formula	symmetry	system	method	remark	energy of formation for net charge +3 with the electron chemical potential at the VBM [eV]
B-tantalum pentoxide	C2/c, monoclinic	interstitial Ar atom (Ar(i)), growth conditions chosen to minimise the dopant's formation energy, Ar chemical potential 0 eV referenced to the element	r2SCAN with HSE06 band edges	a lower state may be missing; the guest may have taken a host atom's site; not checked against measurements	0.12